First-principles data

r²SCAN predicts that the Σ11 (113) twin boundary in B20 CoSi (remark: r2SCAN probably overstates its magnetism) has a radius of the largest empty sphere, measured to the nearest atom center of 2.07 Å.
r²SCAN predicts that a symmetric Σ = 11 [1-10] tilt boundary on the (113) plane of b.c.c. Fe (remark: r2SCAN probably overstates its magnetism) has a radius of the largest empty sphere, measured to the nearest atom center of 1.92 Å.
r²SCAN gives Ru (hcp) bicrystal with a (10-11) symmetric tilt boundary, rotation axis [1-210] a radius of the largest empty sphere, measured to the nearest atom center of 1.89 Å.
r²SCAN predicts that the Σ17 (530)[001] symmetric tilt grain boundary in rock-salt TiN has a radius of the largest empty sphere, measured to the nearest atom center of 2.15 Å.
r²SCAN predicts that the (011) twin boundary of TiSi2 in its C54 structure (with a the shortest axis and c the longest) has a radius of the largest empty sphere, measured to the nearest atom center of 2.19 Å.
r²SCAN gives the Σ13 (431)[-111] symmetric tilt grain boundary in bcc Mo a radius of the largest empty sphere, measured to the nearest atom center of 2.06 Å.
r²SCAN gives the Σ17 (334)[1-10] symmetric tilt grain boundary in fcc Ag (remark: a lower structure may exist; may depend on the cell's size) a radius of the largest empty sphere, measured to the nearest atom center of 2.20 Å.
r²SCAN predicts that the (41-52) twin boundary in WC-type WC has a radius of the largest empty sphere, measured to the nearest atom center of 2.09 Å.